Calculated properties

With r2SCAN+rVV10 with HSE06 band edges, we obtain for GaS/PdS₂ bilayer a CBO (GaS relative to PdS₂) of 0.434 eV. With r2SCAN+rVV10 with HSE06 band edges, we obtain for cubic CdS(110)/orthorhombic Sb₂Se₃(100) a VBO (CdS relative to Sb₂Se₃) of -0.577 eV and a CBO (CdS relative to Sb₂Se₃) of 0.192 eV. In experiments on the interface of CdS with Sb2Se3, the conduction band offset is 0.01 eV (Sb2Se3's edge is the higher, film, from valence band offset and separately derived band gaps, HAXPES Kraut method). Calculations on Pm-3m Fe4N(100) on Pm-3m SrTiO3(100) with r2SCAN+rVV10 with HSE06 band edges (remark: this method failed a lab check: a barrier's change between two metals on one substrate) yield an electron barrier height of 0.513 eV and a hole barrier height of 2.82 eV. Calculations on trigonal MgBr₂(0001)/rhombohedral YOF(0001) with r2SCAN+rVV10 yield a W_sep of 0.292 J m-2, a shortest distance across the interface of 3.37 Å and an interface dipole potential of -0.310 eV. Calculations on C2/m NbSb2(001) on F-43m ZnS(100), fit 2 with r2SCAN+rVV10 (remark: this method failed a lab check: work of separation) yield a W_sep of 1.84 J m-2. With r2SCAN+rVV10, we obtain for Fm-3m CaS(100) on Pm-3m BaSnO3(100) a W_sep of 2.01 J m-2, a shortest distance across the interface of 2.46 Å and an interface dipole potential of 0.142 eV. With r2SCAN+rVV10, we obtain for tetragonal SrCu₂O₂(100)/foordite SnNb₂O₆(100) a W_sep of 0.867 J m-2, a shortest distance across the interface of 1.89 Å and an interface dipole potential of -0.0689 eV. Calculations on orthorhombic PbO(100)/rhombohedral MgB₉N(0001) with r2SCAN+rVV10 yield a W_sep of 0.251 J m-2, a shortest distance across the interface of 2.01 Å and an interface dipole potential of -1.19 eV. Calculations on cubic Li₂Se(111)/trigonal Ge₂As₂Te₅(0001) with r2SCAN+rVV10 yield a W_sep of 0.326 J m-2, a shortest distance across the interface of 3.08 Å and an interface dipole potential of -0.406 eV. Calculations on the β-Al₀.₂₅In₀.₅Ga₁.₂₅O₃/β-Al₁.₂₅In₀.₅Ga₀.₂₅O₃ heterojunction on a (−201) β-Al₀.₇₅In₀.₅Ga₀.₇₅O₃ substrate with a dielectric-dependent hybrid + SOC (remark: this method failed a lab check: barrier for holes) yield a VBO (β-Al₀.₂₅In₀.₅Ga₁.₂₅O₃ relative to β-Al₁.₂₅In₀.₅Ga₀.₂₅O₃) of 0.301 eV. With r2SCAN+rVV10, we obtain for tetragonal ZnGeP₂(100)/triclinic HfZrO₄(001) [baddeleyite (001)] a W_sep of 1.28 J m-2, a shortest distance across the interface of 1.87 Å and an interface dipole potential of 0.147 eV. Calculations on bcc K(110)/cubic CdF₂(110), coincidence cell 2 with r2SCAN+rVV10 yield a shortest distance across the interface of 2.47 Å and an interface dipole potential of -1.54 eV. With r2SCAN+rVV10 with HSE06 band edges, we obtain for P4/nmm BiOCl(001) on Fm-3m CaS(100) a VBO (BiOCl relative to CaS) of -2.16 eV and a CBO (BiOCl relative to CaS) of -2.19 eV. Calculations on Ta(110) on ThO₂(111) (fluorite structure) with r2SCAN+rVV10 with HSE06 band edges yield an electron barrier height of 1.73 eV. With r2SCAN with HSE06 band edges, we obtain for the a-Al₂O₃/AlMo interface (remark: a learned potential made the glass; doubtful) a hole barrier height of 4.66 eV. With r2SCAN+rVV10 with HSE06 band edges, we obtain for Fm-3m PbF2(111) on R-3m GeSb2Te4(0001) a VBO (PbF₂ relative to GeSb₂Te₄) of -2.65 eV and a CBO (PbF₂ relative to GeSb₂Te₄) of 2.56 eV. Calculations on cubic SrCl₂(110)/monoclinic LaNbO₄(110) with r2SCAN+rVV10 with HSE06 band edges yield a VBO (SrCl₂ relative to LaNbO₄) of -0.640 eV and a CBO (SrCl₂ relative to LaNbO₄) of 0.746 eV. Calculations on orthorhombic BaZnF₄(010)/tetragonal K₂PdCl₄(201) with r2SCAN+rVV10 yield a W_sep of 0.294 J m-2, a shortest distance across the interface of 2.61 Å and an interface dipole potential of -0.0726 eV. Calculations on cubic RhSi(110)/tetragonal SnO₂(100) with r2SCAN+rVV10 (remark: this method failed a lab check: work of separation) yield a W_sep of 2.14 J m-2. Calculations on α2-Ti₃Al(0001)/cubic CuBr(110) with r2SCAN+rVV10 yield a shortest distance across the interface of 2.42 Å and an interface dipole potential of -0.510 eV. With DFT-PBEsol, we obtain for MgNb2O4 (Pnnm) a shear modulus of elasticity of 119 GPa and a modulus of elasticity in tension of 291 GPa. With DFT-r2SCAN, we obtain for Re20Zn3Al7 (Cmmm) a crystal density of 16.00 g/cc, a cohesive energy (E_coh) of 6.09 eV atom⁻¹ and a D(EF) of 0.45 per eV per atom. With r2SCAN+rVV10 with HSE06 band edges, we obtain for P3221 SiO2(01-11) on C2/m MgV2O6(001) a VBO (SiO₂ relative to MgV₂O₆) of -0.341 eV and a CBO (SiO₂ relative to MgV₂O₆) of 3.54 eV. Calculations on the (110) surface of Zr3Te (I-4) with DFT-r2SCAN yield a WF of 3.22 eV. With r2SCAN+rVV10, we obtain for antifluorite Li₂O(111)/orthorhombic BaMgF₄(010) a W_sep of 0.523 J m-2, a shortest distance across the interface of 1.85 Å and an interface dipole potential of -0.553 eV. With r2SCAN+rVV10 with HSE06 band edges, we obtain for MoSeS/PtSeTe bilayer a CBO (MoSeS relative to PtSeTe) of -0.507 eV. Calculations on Mn₂Fe₃Si (R-3m) with DFT-r2SCAN yield a crystal density of 6.67 g/cc, a ΔE vs. competing phases of 49 meV atom⁻¹, a cohesive energy (E_coh) of 4.32 eV atom⁻¹ and a D(EF) of 0.48 per eV per atom. With r2SCAN+rVV10, we obtain for fcc Pt(100)/orthorhombic GeSe(100) a shortest distance across the interface of 2.35 Å and an interface dipole potential of 1.56 eV. With r2SCAN+rVV10 with HSE06 band edges, we obtain for Fm-3m BaF2(111) on F-43m AlSb(111)B, fit 2 a VBO (BaF₂ relative to AlSb) of -5.17 eV and a CBO (BaF₂ relative to AlSb) of 2.11 eV. With DFT-r2SCAN, we obtain for IrNi on amorphous Al2O3 (remark: a learned potential made the glass; this method failed a lab check: effective work function on HfO₂) a WF_eff of 4.56 eV. Calculations on orthorhombic Co₂Si(100) deposited on tetragonal ZrO₂(001) with r2SCAN+rVV10 with HSE06 band edges (remark: this method failed a lab check: a barrier's change between two metals on one substrate) yield an electron barrier height of 1.26 eV and a hole barrier height of 4.44 eV. With r2SCAN+rVV10 with HSE06 band edges, we obtain for cubic NaF(100)/anti-Ruddlesden-Popper Ca₄P₂O(001) a VBO (NaF relative to Ca₄P₂O) of -5.70 eV and a CBO (NaF relative to Ca₄P₂O) of 1.10 eV.